First-principles data

HSE06 with spin-orbit coupling where it matters, at 300 K predicts that Ga3AlN4 [Cm] has an electron density-of-states effective mass (HSE06) of 0.23 mₑ.
DFT (r2SCAN) gives Zr₂₇Ti₂₆C₅₄Se [P-1] (spin-restricted) a volume of 11.7 Å3/atom.
a hydrogen-like model (on r²SCAN's band mass) gives the Seᵢ defect in Sn₃GeO₈ [Immm] (remark: a hydrogen-like estimate) a donor CTL below the CB minimum of 0.02 eV.
DFT (r2SCAN) gives the (411) surface of V5Si3 [I4/mcm] a work function φ of 4.28 eV.
DFT (r2SCAN) gives Zr₃SnO₈ [P1] an incompressibility of 201 GPa.
r²SCAN+rVV10 gives stannite Cu₂HgSiTe₄ a magnetization M of 0.00 μB per atom.
hybrid DFT (HSE06) gives In₃₁RuTe₁₆Se₃₂ [Cm] a calculated bandgap of 1.50 eV.
DFT (r2SCAN) predicts that the (2-1-13) surface of HfZr3O [R-3] has a surface energy of 2.05 J/m².